Calculated properties

SnGa2ZnBa in Imm2, No. 44 / r²SCAN / Fermi-level DOS projected onto Ba 5d orbitals (per eV per Ba atom) 0.23 / Fermi-level DOS projected onto Zn 3d orbitals (per eV per Zn atom) 0.006 / Fermi-level DOS projected onto Ga 4s orbitals (per eV per Ga atom) 0.038 / Fermi-level DOS projected onto Ga 4p orbitals (per eV per Ga atom) 0.27 / Fermi-level DOS projected onto Sn 5s orbitals (per eV per Sn atom) 0.064 / Fermi-level DOS projected onto Sn 5p orbitals (per eV per Sn atom) 0.22